Simulation summary

MgFeV(P2O7)2 (P1) by r²SCAN+U => hole effective mass at 7 degrees from the crystallographic a direction 9.2 mₑ, m*_h (15° off [1−1−1]) 29 mₑ
Hg(PF6)I (P1) by r²SCAN+rVV10 => m*_h (15° off [110]) 2.2 mₑ, m*_h (10° off [1−10]) 4.2 mₑ